Computed values

N1 Pd1 Ti2 (P6$_3$/mmc) | vdW-DF-cx (remark: doubtful: it includes the strain energy of another functional's geometry) | E$_f$: -1.38 eV atom⁻¹
Al1 Ga1 Se1 Te2 (Cc) | PET-MAD-S 1.6+D3(BJ) (machine-learned potential) | E$_f$: -0.59 eV atom⁻¹
HgInAt4 (I-4) | HSE06 (remark: doubtful: it includes the strain energy of another functional's geometry) | E$_f$: -0.65 eV atom⁻¹
Hf1 Se6 Zr2 (R$\bar{3}$) | r2SCAN+D3(BJ) | E$_f$: -1.57 eV atom⁻¹
Ag1 Al1 Ta2 (I4/mmm) | r2SCAN | E$_f$: 0.03 eV atom⁻¹
MgPt2Si2 (C2/m) | r2SCAN | E$_f$: -0.73 eV atom⁻¹
Al2 Ir3 Sc1 (P4/mmm) | PBEsol | E$_f$: -0.94 eV atom⁻¹
Nb1 Ni3 (Pm$\bar{3}$n) | r2SCAN | E$_f$: -0.21 eV atom⁻¹; vs observed: Nb1 Ni3 (δ): formation enthalpy = -130 kJ/mol
Mg3 Sn2 Te5 (C2/m) | r2SCAN | E$_f$: -0.67 eV atom⁻¹
Ge2 Mo1 Si2 W1 (C2/m) | LDA | E$_f$: -0.27 eV atom⁻¹
Al1 Ga1 In2 S4 (I$\bar{4}$2m) | r2SCAN+SOC | E$_f$: -0.88 eV atom⁻¹
TiRuWN3 (P-6) | MS-B86bl | E$_f$: -0.31 eV atom⁻¹